When an adlayer of Me-amd on Ru/Si-terminated CsCl-type RuSi(110) (0.97 nm² cell, Me-amd: N,N'-dimethylacetamidinate) is calculated with optB88-vdW//rev-vdW-DF2 (remark: not checked against measurements; the surface itself rearranges; at best metastable in rev-vdW-DF2; a forced packing, past saturation), the mean formation energy per adsorbate (5.1 per nm², against CH4(g), NH3(g) and H2(g)) is 4.94 eV. We ran B2GP-PLYP-D3(BJ)//ωB97X-D3(BJ) on the gas-phase dissociative ionization e⁻ + V(NMe2)2 → V(NMe2)⁺ + NMe2 + 2 e⁻ (remark: not checked against measurements) and found that its thermochemical threshold energy at 0 K is 9.33 eV. When O_i in amorphous InGaZnO4 with a low mass density of 5.53 g/cm³ (at a site where it rests at charge 0 as a peroxide ion, with O bonded to Ga at 1.86 Å, and O bonded to Zn at 2.12 Å, Zn at 2.14 Å, In at 2.22 Å) is calculated with HSE06 (relaxed in HSE06) (remark: a learned potential made the glass; not checked against measurements, and a related check on crystals missed; one site in one model; the glass itself moved as HSE06 relaxed it), the transition level below conduction band (0/-1) is 0.10 eV, the transition level below conduction band (-1/-2) is 1.29 eV, the transition level above valence band (0/-2) is 2.08 eV, the transition level above valence band (0/-1) is 2.68 eV and the transition level above valence band (-1/-2) is 1.48 eV. When a surface Al atom (bonded to 3 N, and to C of the adsorbate; level with the adsorbate-free surface's top heavy atom; one of 2 alike) beside intact adsorbed RuCp2 on bare AlN(10-10) (coverage 1.08 per nm²) is calculated with r2SCAN ΔSCF on r2SCAN+rVV10 geometries (remark: its lab check passed, but had no case like this; partly dissociated, with a bond stretched by over 18%), the core-level Al 2p3/2 binding-energy shift (relative to the substrate's own line) is 0.39 eV, the initial-state part of the Al 2p3/2 shift (relative to the substrate's own line) is 0.49 eV and the final-state (screening) part of the Al 2p3/2 shift (relative to the substrate's own line) is -0.10 eV. We ran PBEsol + Landauer transport on the fcc Cu(111) / CsCl-type OsAl(110) junction (listed from the bottom up, matched at 12:5 surface cells, strained by up to 1.7%, each crystal's close-packed rows turned from the last one's by 5°) (remark: the same calculation in r2SCAN missed its lab check on sharp joins of pure metals; an idealized interface) and found that its specific resistance is 1.05 fΩ m², its mean electron reflection probability (incident from the lower Cu) is 51.9 %, its mean electron reflection probability (incident from the upper OsAl) is 60.1 % and its Landauer conductance per area is 0.5356 ×10¹⁵ S/m². We ran r2SCAN ΔSCF on r2SCAN+rVV10 geometries on a Si atom (in H3OSi; bonded to 2 H and O, and to O of the surface) of the adsorbed product of the step O-SiH2I* + H2O → O-SiH2(OH)* + HI (earlier: SiH2I2 binds at O-H and loses I as HI) on α-cristobalite SiO2(101) with 4.9 single silanols per nm² (coverage 0.61 per nm²) (remark: not checked against measurements; the product may have lower forms) and found that its core-level Si 2p3/2 binding-energy shift (relative to Si bonded to 2 H and 2 I in gaseous SiH2I2) is -0.19 eV, its initial-state part of the Si 2p3/2 shift (relative to Si bonded to 2 H and 2 I in gaseous SiH2I2) is -0.63 eV and its final-state (screening) part of the Si 2p3/2 shift (relative to Si bonded to 2 H and 2 I in gaseous SiH2I2) is 0.44 eV. When the reaction [C6H5S]* + Hf(NMe2)4 → NMe2* + [C6H5S]Hf(NMe2)3 (Hf(NMe2)4 = tetrakis(dimethylamido)hafnium) at a full inhibitor layer of benzenethiol (bound by PhSH + OH* → C6H5S* + H2O; 4.2 per nm²), less one molecule per cell, on amorphous HfO2 with 6.7×10¹⁴ OH/cm² (slab cell with a surface area of 1.19 nm²) is calculated with rev-vdW-DF2//r2SCAN+rVV10 (remark: not checked against measurements; from a constrained structure, not a true saddle; one patch of a glass that a learned potential made; the true top may be higher), the transition-state energy (relative to the separated reactants) is -0.49 eV and the activation barrier (from the adsorbed state) is 0.25 eV. We ran rev-vdW-DF2 on an adlayer of NH2 on Co/Si-terminated CoSi2(110) (1.21 nm² cell) and found that its work function (13.2 per nm²) is 2.49 eV and its mean Bader charge per adsorbate (13.2 per nm²) is -0.68 e. We ran r2SCAN on HSE06 geometries on an interstitial H atom next to a Si vacancy (H_i–V_Si) in Si (charge 0, spin 1/2, about Cs symmetry, nucleus: Si with 4 Si at 2.35 to 2.36 Å, 5.89 Å from the atom with the most spin) and found that its net spin on the atom (in its Voronoi cell) is 0.016 electrons. We ran harmonic transition-state theory on RPBE//rev-vdW-DF2 on the reaction CH2NH* → CH2* + NH* on Si/Ti-terminated C54-TiSi2(131) (axes a < b < c) and found that its log10 of the forward rate constant in s⁻¹ (200 °C) is 2.1, its log10 of the forward rate constant in s⁻¹ (300 °C) is 4.2, its log10 of the forward rate constant in s⁻¹ (400 °C) is 5.7, its log10 of the backward rate constant in s⁻¹ (300 °C, per site at unit coverages) is -5.4 and its log10 of the reaction probability per collision from the gas (300 °C) is -1.5. We ran r²SCAN on a Ga atom (bonded to 4 O; to 5 O without the defect; 3.67 Å from the defect) at an O vacancy holding one H (charge +1; as H on metal; the missing O was bonded to 3 Ga; nearest metals Ga at 1.7 Å, Ga at 1.9 Å, Ga at 2.1 Å, Ga at 3.3 Å and Ga at 3.4 Å) in am-Ga2O3 (remark: not checked against measurements; a learned potential made the glass; without the cell's charged background, about 0.2 eV higher per unit of positive charge; with the core hole its sign may differ) and found that its initial-state Ga 1s binding-energy shift (relative to its element's mean in the defect-free film) is 0.21 eV and its initial-state Ga 1s binding-energy shift (relative to the same atom without the defect) is 0.44 eV. When Li_i at the (0001) ESF in GaN in P6_3mc (net charge +1 e) is calculated with HSE06 on r2SCAN geometries (remark: not checked against measurements), the segregation energy (on the lowest site in or beside the fault, negative if bound, from the side of the polar fault on which the guest's energy is lower) is -0.277 eV. We ran r2SCAN+rVV10 on Fe_4 cluster supported on a WSe2 monolayer (lowest-lying isomer found, unreacted with the support) (remark: this method missed its lab check) and found that its binding energy per atom against isolated adatoms (positive if bound) is 1.08 eV, its energy to detach one atom as an isolated adatom is 1.97 eV, its energy per atom relative to the bulk metal is 2.53 eV and its binding energy per atom against free atoms (positive if bound) is 2.35 eV. When a Ga atom (in C4H10Ga; bonded to 2 C, and to 2 O of the surface) of reacted GaEt3 (split into C4H10Ga (on O) and C2H5 (on Mo)) on Mo(110), with half a layer of O in threefold hollows (2×1) (coverage 0.89 per nm²) is calculated with r2SCAN+rVV10 (remark: other products may be lower), the bond length Ga-C is 1.96 Å, the shortest bond length Ga-O (to the surface) is 2.02 Å, the longest bond length Ga-O (to the surface) is 2.03 Å and the height above the adsorbate-free surface's top heavy atom is 1.7 Å. When the gas-phase protolysis SiH2Cl2 + H2O2 → SiHCl2OOH + H2 is calculated with r2SCAN-D4//ωB97X-D3(BJ), the reaction enthalpy at 298 K is -95.2 kJ/mol. We ran r2SCAN-D4/SMD//B3LYP-D4 on the aqueous cleavage of the Si-O bond of SiF3-OSi(OH)3 (a cluster model of SiO2) by OH⁻ with N(CH3)4⁺ (3 further explicit waters, etchant at 1 mol/L, its parts already together, associative path) (remark: this method missed its lab check) and found that its Gibbs energy of the third intermediate relative to the separated reactants (adduct, 25 °C) is -40.7 kJ/mol and its Gibbs energy of the product complex relative to the separated reactants (25 °C) is -87.9 kJ/mol. We ran rev-vdW-DF2 on an adlayer of acac on Ru(10-11) (0.93 nm² cell, acac: acetylacetonate) (remark: at best metastable in rev-vdW-DF2; a forced packing, past saturation) and found that its work function (5.4 per nm²) is 4.82 eV and its mean Bader charge per adsorbate (5.4 per nm²) is -0.61 e. We ran r2SCAN with HSE06 band edges + a polaron self-interaction correction on substitutional P on the Si site (P_Si) in ZrSiO4 in I4_1/amd (remark: a charge may not be stable; this method missed its lab check on levels) and found that its zero phonon line (hole capture at charge 0) is 5.47 eV, its relaxation energy (hole capture at charge 0) is 0.76 eV, its mean phonon energy (hole capture at charge 0) is 94 meV, its lower bound on the Huang Rhys factor (hole capture at charge 0) is 8.0, its classical barrier to nonradiative capture (hole capture at charge 0) is 7.30 eV and its emission width at 300 K (hole capture at charge 0) is 0.65 eV. We ran rev-vdW-DF2 on Cu(111) with adsorbed CH2CHI (remark: this method missed its lab check on binding energies) and found that its harmonic free energy of adsorption at 10 Pa (200 °C) is 0.63 eV, its harmonic free energy of adsorption at 10 Pa (300 °C) is 0.87 eV and its harmonic free energy of adsorption at 10 Pa (400 °C) is 1.10 eV. When oxygen vacancy (V_O) close to the interface between amorphous SiO2 and amorphous InGaZnO4 (z = 2.2 Å into a-InGaZnO4 (z = 0 at interface 2), bonding neighbors: 1 Ga, 2 Zn) is calculated with HSE (remark: one site in one model; the defect moves or rebonds away from this site), the net spin moment (charge state +2) is 0.00 μB and the shortest distance across the vacancy, Ga-Zn (charge state +2) is 3.14 Å. We ran scalar-relativistic PBE0 on a pair of neutral O and Ca atoms in vacuum (lowest electronic state found, classical scattering, repulsive part of the potential, vs. center-of-mass energy) (remark: not checked against measurements) and found that its momentum-transfer cross section (at 100 eV) is 2.06 Å², its momentum-transfer cross section (at 300 eV) is 1.22 Å², its momentum-transfer cross section (at 1000 eV) is 0.559 Å² and its momentum-transfer cross section (at 3000 eV) is 0.223 Å². When a short-circuited CoAl(001)/Al0.67Sc0.33N(0001)/CoAl(001) capacitor with a wurtzite film and Co-terminated electrodes (8 cation layers thick, ordered alloy with zigzag minority-cation chains, CsCl-type CoAl strained to match the film, abrupt interfaces, single domain) is calculated with spin-polarized r2SCAN+rVV10 on geometries relaxed without spin (remark: the same calculation in r2SCAN+rVV10 missed its lab check; sensitive to spin; includes any change in the interface's bonding), the change in the electron barrier on polarization switching (pointing away from the electrode minus toward it) is 0.92 eV. When the pre-reaction complex for the gas-phase abstraction reaction SnCl2 + H → SnCl + HCl (spin doublet) is calculated with r2SCAN-D4//ωB97X-D3(BJ) (remark: not checked against measurements), the enthalpy at 298 K relative to the separated reactants is -111.5 kJ/mol. We ran HSE on an interstitial H atom next to a substitutional N impurity (H_i–N_Ge) in Ge (at the measured lattice, charge 0, C3v symmetry, local vibrational mode: the 3rd highest of 4) and found that its harmonic wavenumber (64-site cell, one k-point) is 441 cm-1. We ran PBEsol + Landauer transport on the tantalum–copper interface formed by joining the bcc Ta(110) and fcc Cu(111) surfaces (lowest-energy of 3 small configurations, bottom to top, 10:14 surface-cell matching, strain up to 1.6%, close-packed rows rotated 9° between crystals, ~50% of atoms randomly swapped between the two interface planes) (remark: the same calculation in r2SCAN missed its lab check on sharp joins of pure metals; the mixing is imposed, and needn't be stable) and found that its specific resistance is 1.07 fΩ m², its mean electron reflection probability (incident from the lower Ta) is 68.6 %, its mean electron reflection probability (incident from the upper Cu) is 50.3 % and its Landauer conductance per area is 0.5542 ×10¹⁵ S/m². We ran GGA-PBEsol on the CsCl-type RuAl(110) / C54 TiSi2(001) junction (listed from the bottom up, matched at 8:5 surface cells, strained by up to 1.1%, each crystal's close-packed rows turned from the last one's by 24°, with a the shortest axis and c the longest) (remark: the same calculation in r2SCAN missed its lab check; an idealized interface) and found that its work of adhesion (between the lower RuAl and the upper TiSi2) is 4.24 J/m². When a regular Si-N bond near the interface of nitrided SiO2 on 4H-SiC(11-20) (0.8 Å into the 4H-SiC from interface 1, total charge 0, reaction: among the atoms of Si-N + HF, a step that breaks F-H and forms Si-F and N-H) is calculated with RPBE + transition-state theory with a kT/h prefactor (remark: one path at one site in one model; a more direct path may be much lower; not checked against measurements), the log10 of the zero-point-corrected forward rate per second (at 125 °C) is -6.4, the log10 of the zero-point-corrected forward rate per second (at 400 °C) is 1.7, the log10 of the zero-point-corrected reverse rate per second (at 125 °C) is 2.6 and the log10 of the zero-point-corrected reverse rate per second (at 400 °C) is 7.0. We ran r²SCAN on the 11 O atoms (those within 4 Å of the defect) at an O vacancy (charge 0; the missing O was bonded to 2 In and 2 Zn; nearest metals Zn at 1.6 Å, In at 2.0 Å, Zn at 2.1 Å, In at 2.3 Å and Zn at 3.4 Å) in amorphous In-Zn-O with In:Zn = 1:1 (remark: not checked against measurements; a learned potential made the glass; it may ionize in a larger cell) and found that its mean initial-state O 1s binding-energy shift (relative to the same atoms without the defect) is 0.10 eV. When interstitial Si in ScSi in Cmcm is calculated with r2SCAN + transition-state theory with r2SCAN vibrations (remark: this method missed its lab check on diffusion in compounds), the log10 of the defect's own diffusion coefficient in cm²/s at 300 °C (along a) is -14.3. When the polar Pca2₁ phase of HfO2 with 12.5 cat.% Eu and compensating vacancies on 3.12% of O sites (cell and ions relaxed to zero stress, single Hf28Eu4O62 SQS cell) is calculated with HSE (remark: not checked against measurements), the lattice constant a is 5.277 Å, the lattice constant b is 5.084 Å and the lattice constant c is 5.139 Å. We ran HSE06 on r2SCAN geometries on an Mg atom dissolved interstitially in amorphous Al2O3 (charge state +2, averaged over cells) (remark: not checked against measurements; a learned potential made the glass; a lower path may be missing) and found that its barrier to migrate 10 Å from its lowest site is 2.86 eV. We ran scalar-relativistic LDA on an isolated Kr⁰–Kr⁰ atom pair (pair energy minus the sum of the isolated-atom energies, lowest state found) (remark: the same calculation in r2SCAN missed its lab check on noble gases' repulsion below 80 eV) and found that its interaction energy (1.3 Å apart) is 62.07 eV, its interaction energy (1.4 Å apart) is 45.33 eV, its interaction energy (1.5 Å apart) is 33.89 eV, its interaction energy (1.6 Å apart) is 25.55 eV, its interaction energy (1.8 Å apart) is 14.03 eV and its interaction energy (2 Å apart) is 7.580 eV.